| Crystal | Symmetry | Case | Theory | Remark | Result | lab value |
|---|---|---|---|---|---|---|
| chalcopyrite copper indium sulfide | - | Fe on the In site, 1 in 8 | r2SCAN+rVV10 | - | substitution energy E<sub>sub</sub> 0.65 eV | - |
| Ag<sub>6</sub>Au<sub>7</sub> | R-3m | Pb on the Ag site (16-fold site), 1 in 24 | DFT-PBEsol | - | mean density of states in a window of roughly ±0.4 eV centred on E<sub>F</sub> 0.274 states/eV per atom | - |
| YPt2Ga | P63/mmc | - | DFT-HSE06 | - | mean density of states in a window of roughly ±0.2 eV centred on E<sub>F</sub> 0.456 states/eV per atom | - |
| Bi<sub>5</sub>PtSr<sub>8</sub> | I-4 | neutral interstitial Pt, 28-atom cell | DFT-r2SCAN | - | mean density of states in a window of roughly ±0.4 eV centred on E<sub>F</sub> 0.231 states/eV per atom | - |
| ordered ZnSe<sub>0.25</sub>Te<sub>0.75</sub> | Cm | - | DFT (LDA) | - | average volume per atom 25.6 Å^3/atom | - |
| CoPTa<sub>4</sub> | P4/mcc | Te on the P site, 1 in 4 | AM05 | - | mean density of states in a window of roughly ±0.4 eV centred on E<sub>F</sub> 0.701 states/eV per atom | - |
| Hg<sub>2</sub>Se<sub>4</sub>TeZn<sub>3</sub> | Imm2 | - | Stillinger-Weber (force field) | - | bulk modulus B 61 GPa | - |
| ordered PbSe<sub>0.5</sub>Te<sub>0.5</sub> | Pmmn | neutral Te vacancy, 32-atom cell, from the pure elements | DFT-r2SCAN | - | E<sub>form</sub> 2.27 eV | - |
| AlCo<sub>4</sub>Ti<sub>5</sub> | P4/mmm | (101) facet, 8.5 Å film | DFT-r2SCAN | doubtful | mean density of states in a window of roughly ±0.2 eV centred on E<sub>F</sub> 0.636 states/eV per atom; spin polarisation in the vicinity of the Fermi level 29.26 %; maximum atom-resolved spin moment 1.440 μB | - |
| Au<sub>3</sub>KNa<sub>2</sub>P<sub>2</sub> | R-3m | - | AM05 | - | calculated largest spacing between adjacent energy levels near the Fermi level 0.437 eV; calculated occupied-unoccupied gap 0.437 eV | - |
| Fe<sub>5</sub>GaTi<sub>4</sub> | P4/mmm | - | DFT-HSE06 | - | mean density of states in a window of roughly ±0.2 eV centred on E<sub>F</sub> 0.198 states/eV per atom | - |
| GeTe (germanium telluride) | R-3m | sheet, 1 layer | r2SCAN+rVV10 | - | electron affinity (EA) 3.82 eV | GeTe (R3m): electron affinity = 4.2 eV (2e+20 carriers per cm³, from Al-Al2O3-GeTe junction, tunnelling) |
| BiGaZn | F-43m | (110) facet, 9.3 Å film | DFT-PBEsol | - | γ<sub>surf</sub> 0.49 J/m² | - |
| TiAl<sub>3</sub> (titanium trialuminide) | I4/mmm | Au on the Al site (site 5 of 5), 4.17% Au | DFT-r2SCAN | - | mean density of states in a window of roughly ±0.4 eV centred on E<sub>F</sub> 0.407 states/eV per atom | - |
| AlNiPdRh | F-43m | - | AM05 | - | mean density of states in a window of roughly ±0.4 eV centred on E<sub>F</sub> 1.217 states/eV per atom; spin polarisation in the vicinity of the Fermi level -43.09 %; maximum atom-resolved spin moment 0.576 μB | - |
| BeCd3Te4 | I-42m | (100) surface, 15.7 Å film | DFT-r2SCAN | - | γ<sub>surf</sub> 0.73 J/m² | - |
| L12 InPt<sub>3</sub> | - | vanadium on the In site, 1 in 8 | optB88-vdW | doubtful: it includes the strain energy of another functional's geometry | substitution energy E<sub>sub</sub> -0.89 eV | - |
| UN2 | Fm-3m | C substituting for N, 1 in 32 | DFT-PBEsol | - | substitution energy E<sub>sub</sub> 3.57 eV | - |
| Sc4AsS3 | I4/mmm | neutral Sc vacancy (next to 1 As and 5 S), 32-atom cell | MS0 | - | mean density of states in a window of roughly ±0.4 eV centred on E<sub>F</sub> 0.395 states/eV per atom | - |
| Al<sub>5</sub>Pt<sub>2</sub>Ta | Fmmm | - | DFT-r2SCAN | - | mean density of states in a window of roughly ±0.4 eV centred on E<sub>F</sub> 0.295 states/eV per atom | - |
| Hf2CoAu | No. 11 | (010) slab, 8.3 Å thick film | HISS | - | work function φ 3.97 eV | - |
| Cd<sub>3</sub>CsLiO<sub>4</sub> | Cm | neutral Cd vacancy (site 1 of 3), 27-atom cell | DFT-PBEsol | - | cell spin magnetic moment 2 μB; maximum atom-resolved spin moment 0.395 μB | - |
| BaMgO<sub>2</sub> | Pnma | (010) facet, 5.2 Å film | DFT (LDA) | - | electron affinity (EA) 1.56 eV | - |
| Cr2Pt6B | - | (111) film, about 14 Å thick (on the ordered crystal's own axes), with W for the outermost Cr | DFT-r2SCAN | - | work function φ 5.48 eV | - |